First-principles data

dinickel silicide [No. 189] was studied in r2SCAN, where its distance between the nearest nickel and silicon atoms equals 2.28 angstrom.
Al₄C₆Ti₃ [No. 166] was studied in r2SCAN, where its distance between the nearest aluminum and carbon atoms equals 1.89 angstrom and its distance between the nearest titanium and carbon atoms equals 2.21 angstrom.
PrCu3Ru4O12 [Im-3] was studied in r²SCAN+U, where its distance between the nearest copper and oxygen atoms equals 1.97 angstrom, its distance between the nearest ruthenium and oxygen atoms equals 2.00 angstrom and its distance between the nearest praseodymium and oxygen atoms equals 2.63 angstrom.
Ag₂CuZr [No. 25] was studied in r2SCAN, where its distance between the nearest copper and silver atoms equals 2.67 angstrom, its distance between the nearest zirconium and copper atoms equals 2.79 angstrom and its nearest-neighbour Ag–Ag distance equals 2.85 angstrom.
Within r²SCAN+rVV10, C₁₁H₁₀Cl₂N₂O₉ [No. 18] is found to have a distance between the nearest hydrogen and nitrogen atoms of 1.02 angstrom, a distance between the nearest carbon and hydrogen atoms of 1.08 angstrom, a distance between the nearest carbon and oxygen atoms of 1.22 angstrom, a nearest-neighbour C–C distance of 1.38 angstrom and a distance between the nearest oxygen and chlorine atoms of 1.45 angstrom.
Within r²SCAN+rVV10, AcAsS3 [Pna21] is found to have a distance between the nearest arsenic and sulfur atoms of 2.27 angstrom and a distance between the nearest actinium and sulfur atoms of 2.99 angstrom.
Within r²SCAN+rVV10, In2GaBi2 [Ibam] is found to have a nearest-neighbour Ga–Ga distance of 2.70 angstrom, a distance between the nearest indium and gallium atoms of 3.06 angstrom and a distance between the nearest gallium and bismuth atoms of 3.30 angstrom.
Within r2SCAN, NbPd₄V [No. 12] is found to have a distance between the nearest niobium and palladium atoms of 2.73 angstrom and a distance between the nearest vanadium and palladium atoms of 2.73 angstrom.
AuNi₃Si₄Y₂ [No. 115] was studied in r2SCAN, where its distance between the nearest nickel and silicon atoms equals 2.26 angstrom, its distance between the nearest gold and silicon atoms equals 2.46 angstrom and its distance between the nearest yttrium and silicon atoms equals 3.03 angstrom.
AuCaSi [No. 194] was studied in r2SCAN, where its distance between the nearest gold and silicon atoms equals 2.45 angstrom and its distance between the nearest calcium and gold atoms equals 3.23 angstrom.
Within r²SCAN+rVV10, PuRb₂ScSe₄ [No. 10] is found to have a distance between the nearest scandium and selenium atoms of 2.75 angstrom, a distance between the nearest plutonium and selenium atoms of 2.91 angstrom and a distance between the nearest rubidium and selenium atoms of 3.34 angstrom.
Ru₂V₄W₃ [No. 164] was studied in r2SCAN, where its distance between the nearest vanadium and ruthenium atoms equals 2.58 angstrom and its distance between the nearest vanadium and tungsten atoms equals 2.62 angstrom.
Within r2SCAN, AuGe₂Pd [No. 11] is found to have a distance between the nearest palladium and germanium atoms of 2.47 angstrom and a distance between the nearest gold and germanium atoms of 2.58 angstrom.
Within r2SCAN, Au₄HfZn [No. 12] is found to have a distance between the nearest gold and zinc atoms of 2.71 angstrom, a nearest-neighbour Au–Au distance of 2.84 angstrom and a distance between the nearest hafnium and gold atoms of 2.86 angstrom.
Within r2SCAN, La₂Pd₄Sb₃Sc [No. 115] is found to have a distance between the nearest palladium and antimony atoms of 2.62 angstrom, a distance between the nearest scandium and palladium atoms of 2.72 angstrom and a distance between the nearest lanthanum and antimony atoms of 3.33 angstrom.
Be₂F₈K₃Tl [No. 164] was studied in r2SCAN, where its distance between the nearest beryllium and fluorine atoms equals 1.52 angstrom, its distance between the nearest potassium and fluorine atoms equals 2.45 angstrom and its distance between the nearest thallium and fluorine atoms equals 2.70 angstrom.
Within r²SCAN+rVV10, CsRb2TlBi2 [Ibam] is found to have a distance between the nearest thallium and bismuth atoms of 3.06 angstrom, a distance between the nearest rubidium and bismuth atoms of 3.66 angstrom and a distance between the nearest cesium and bismuth atoms of 3.88 angstrom.
Within r2SCAN, BaGa₃Ru₂ [No. 63] is found to have a distance between the nearest ruthenium and gallium atoms of 2.51 angstrom and a distance between the nearest barium and gallium atoms of 3.24 angstrom.
C₃Hf₂Sn₃Zr₄ [No. 15] was studied in r2SCAN, where its distance between the nearest hafnium and carbon atoms equals 2.27 angstrom, its distance between the nearest zirconium and carbon atoms equals 2.31 angstrom and its distance between the nearest hafnium and tin atoms equals 3.08 angstrom.
C₁₀H₈N₁₂O₂Zn₂ [No. 15] was studied in r²SCAN+rVV10, where its distance between the nearest nitrogen and hydrogen atoms equals 1.02 angstrom, its distance between the nearest carbon and hydrogen atoms equals 1.08 angstrom, its nearest-neighbour N–N distance equals 1.28 angstrom, its distance between the nearest carbon and oxygen atoms equals 1.29 angstrom, its distance between the nearest carbon and nitrogen atoms equals 1.32 angstrom and its nearest-neighbour C–C distance equals 1.38 angstrom.
C₉H₇NO₂ [No. 4] was studied in r²SCAN+rVV10, where its distance between the nearest carbon and hydrogen atoms equals 1.08 angstrom, its distance between the nearest carbon and oxygen atoms equals 1.22 angstrom, its nearest-neighbour C–C distance equals 1.38 angstrom and its distance between the nearest carbon and nitrogen atoms equals 1.39 angstrom.
Within r2SCAN, BiSc₆Si₂ [No. 71] is found to have a nearest-neighbour Si–Si distance of 2.40 angstrom, a distance between the nearest scandium and silicon atoms of 2.68 angstrom and a distance between the nearest scandium and bismuth atoms of 3.03 angstrom.
Ca₃Pb₂Sr [No. 26] was studied in r2SCAN, where its distance between the nearest calcium and lead atoms equals 3.15 angstrom and its distance between the nearest strontium and lead atoms equals 3.45 angstrom.
Within r²SCAN+rVV10, Br₄I [No. 1] is found to have a nearest-neighbour Br–Br distance of 2.39 angstrom and a distance between the nearest iodine and bromine atoms of 2.52 angstrom.
CaCrP₂Rh [No. 119] was studied in r2SCAN, where its distance between the nearest chromium and phosphorus atoms equals 2.38 angstrom, its distance between the nearest rhodium and phosphorus atoms equals 2.38 angstrom and its distance between the nearest calcium and phosphorus atoms equals 3.07 angstrom.
Hf₂SeZr [No. 63] was studied in r2SCAN, where its distance between the nearest hafnium and selenium atoms equals 2.73 angstrom and its distance between the nearest zirconium and selenium atoms equals 2.87 angstrom.
Within r²SCAN+rVV10, K₃La₃S₈Sn [No. 166] is found to have a distance between the nearest tin and sulfur atoms of 2.62 angstrom, a distance between the nearest lanthanum and sulfur atoms of 2.86 angstrom and a distance between the nearest potassium and sulfur atoms of 3.20 angstrom.
FePt₅ [No. 189] was studied in r2SCAN, where its nearest-neighbour Pt–Pt distance equals 2.76 angstrom and its distance between the nearest iron and platinum atoms equals 2.77 angstrom.
BaPdSi₃Sr [No. 69] was studied in r2SCAN, where its distance between the nearest palladium and silicon atoms equals 2.39 angstrom, its nearest-neighbour Si–Si distance equals 2.39 angstrom, its distance between the nearest barium and palladium atoms equals 3.40 angstrom and its distance between the nearest strontium and silicon atoms equals 3.40 angstrom.
Within r2SCAN, Au₂Pd₃Pt [No. 65] is found to have a distance between the nearest palladium and platinum atoms of 2.76 angstrom and a distance between the nearest palladium and gold atoms of 2.79 angstrom.
CaI₆MnRb₂ [No. 148] was studied in r²SCAN+U+rVV10, where its distance between the nearest manganese and iodine atoms equals 2.91 angstrom, its distance between the nearest calcium and iodine atoms equals 3.09 angstrom and its distance between the nearest rubidium and iodine atoms equals 3.62 angstrom.
Within r2SCAN, Ce₂N₆ReTa [No. 14] is found to have a distance between the nearest rhenium and nitrogen atoms of 1.99 angstrom, a distance between the nearest tantalum and nitrogen atoms of 2.05 angstrom and a distance between the nearest cerium and nitrogen atoms of 2.37 angstrom.